Simulation summary

We ran DFT (r2SCAN) on RuAl(110)/SiO2(0001) coincidence interface (α-quartz, O-terminated), P on Ru site (one impurity atom per 1.26 nm², near-coincidence match of 10:6 surface cells, in-plane rotation 0°, misfit accommodated by straining SiO2 1.1% and -1%) (remark: not checked against measurements; an idealized interface, with no sites tried inside the SiO2; the partner has distorted; may not be fully relaxed; the host has moments that may be an artifact; the interface was relaxed in a higher electronic state) and found that its E_seg,min (from a substitutional site in bulk RuAl, negative if bound) is -3.43 eV. We ran DFT (r2SCAN) on Al substituting for Ru at the Σ5 (310)[001] symmetric tilt grain boundary in RuAl with the CsCl structure (in place of an ruthenium atom 0.6 Å from the boundary plane, one antisite atom per 0.84 nm²) (remark: not checked against measurements) and found that its solute segregation energy, referenced to a substitutional site in bulk RuAl (negative values favour segregation) is 0.32 eV.